Computed values

[DFT (PBEsol)] Cu2VO3(PO4) (space group Cm): formation energy = -1.66 eV per atom
[DFT (r2SCAN)] Cu2RbH3 (space group Cmcm, #63): calculated band gap Eg = 1.92 eV
[DFT (r2SCAN)] SnPtSc (space group P-62c, #190): density = 10.20 g/cm3, decomposition energy (negative if stable) = 28 meV/atom, atomisation energy per atom = 5.40 eV per atom, total density of states (TDOS) at EF = 0.44 per eV per atom
[r²SCAN+rVV10] V6SeS11 (space group P31m) (remark: the magnetic order is undecided): net spin moment = 0.33 μ_B/atom
[DFT (r2SCAN)] TaTiP (space group P-62m, #189): net spin moment = 0.17 μ_B/atom
[DFT (r2SCAN)] Au5LaO8 (space group I-4, #82): shear modulus = 30 GPa, E-modulus = 83 GPa
[DFT (r2SCAN)] SrGeF4 (space group Cmcm): formation energy = -3.15 eV per atom
[r²SCAN+U] Co2Cs3O5 (space group Cm, #8): formation energy = -1.37 eV per atom
[DFT (PBEsol)] AlTa4C3 MAX phase: formation energy = -0.65 eV per atom
[r²SCAN+rVV10] AlSCl (space group Iba2, #45): atomic volume = 24.6 Å³ per atom
[G0W0 from r²SCAN] TlLuTeSe (space group P21/m), start: r²SCAN: smallest direct quasiparticle gap from G0W0 on top of r2SCAN = 2.36 eV, offset of the smallest direct gap above the band gap in G0W0 starting from r2SCAN = 0.29 eV
[r²SCAN+U+rVV10] Mo2Cs3HBr8 (space group Cm, #8): atomic volume = 32.9 Å³ per atom